{"formula": "fluorinated monoclinic HfO₂(001) with 7.6 × 10¹⁴ bridging F atoms/cm²", "case": "surface Hf atom (bonded to 4 O and 2 F, and to O of the adsorbate; 1.1 Å below the adsorbate-free surface's top heavy atom; one of 2 alike) beside intact adsorbed Mo(CO)6, 0.95 nm⁻² coverage", "xc": "PBEsol ΔSCF on r2SCAN+rVV10 geometries", "remark": "its lab check passed, but had no case like this; one of several forms of this termination; the surface is metastable, as it has a lower form; less sure for a transition metal in a compound", "Hf 4f7/2 chemical shift referenced to the substrate's own Hf 4f7/2 line [eV]": 0.15}